Fe$_2$BrF$_5$ (P4/mmm) was studied in DFT-r2SCAN, where its energy of formation equals -2.26 eV/atom.
Within r2SCAN+U, LaFeRhO$_6$ (P2$_1$/m) is found to have an energy of formation of -1.78 eV/atom.
Within r2SCAN+D3, ordered TiNBr$_{0.5}$Cl$_{0.5}$ (Pmm2) is found to have an energy of formation of -1.73 eV/atom.
Au$_3$In$_3$P$_4$ (R3m) was studied in r2SCAN+rVV10, where its energy of formation equals 0.02 eV/atom.
Within DFT-r2SCAN, TmRu$_3$Si$_2$ (P6/mmm) is found to have an energy of formation of -0.68 eV/atom.
Within r2SCAN+rVV10, CsNa$_2$Bi (Fm$\bar{3}$m) is found to have an energy of formation of -0.48 eV/atom.
When BaCO3 (Pnma) is measured, the formation enthalpy is -1213 kJ/mol (witherite). Within DFT-HSE06, orthorhombic BaCO$_3$ (Pnma) is found to have an energy of formation of -2.37 eV/atom.
Rb$_3$NiO$_2$(O$_2$)$_2$ (C2) was studied in r2SCAN+U, where its energy of formation equals -1.05 eV/atom.
PrPt$_3$B (P4mm) was studied in DFT-PBE, where its energy of formation equals -0.85 eV/atom.
Within r2SCAN+rVV10, Na$_2$LaBiS$_4$ (I$\bar{4}$m2) is found to have an energy of formation of -1.51 eV/atom.
TiH (C2/m) was studied in DFT-r2SCAN, where its energy of formation equals -0.37 eV/atom.
Within DFT-r2SCAN, MnOsP (P$\bar{6}$) is found to have an energy of formation of -0.43 eV/atom.
Within DFT-PBEsol, Ge$_9$As$_2$Te$_9$ (Cm) is found to have an energy of formation of -0.06 eV/atom.
Within DFT-r2SCAN, MgFeInS4 (Imma) is found to have an energy of formation of -0.89 eV/atom.
CsLaTe$_2$Cl (P$\bar{3}$m1) was studied in r2SCAN+rVV10, where its energy of formation equals -1.58 eV/atom.
Mg$_7$Zr$_3$As$_4$Se$_6$ (R3m) was studied in r2SCAN+rVV10, where its energy of formation equals -1.34 eV/atom.
Within r2SCAN+rVV10, Y(OH)$_3$·H$_2$O (Pmn2$_1$) is found to have an energy of formation of -1.81 eV/atom.
Within DFT-r2SCAN, LaRhPb$_2$ (Cmcm) is found to have an energy of formation of -0.61 eV/atom.
TcSi (P213) was studied in DFT-r2SCAN, where its energy of formation equals -0.52 eV/atom.
Within DFT-r2SCAN, Ca$_2$(CN$_2$)Te (C2/m) is found to have an energy of formation of -1.28 eV/atom.
TaW$_2$B$_2$C (Cmmm) was studied in DFT-r2SCAN, where its energy of formation equals -0.45 eV/atom.
FeThI$_5$Br (P1) was studied in r2SCAN+U, where its energy of formation equals -1.12 eV/atom.
Within DFT-PBE, MoReO6 (Fm-3m) is found to have an energy of formation of -1.79 eV/atom.
Within DFT-r2SCAN, KCoSi$_2$O$_6$ (C2/c) is found to have an energy of formation of -2.39 eV/atom.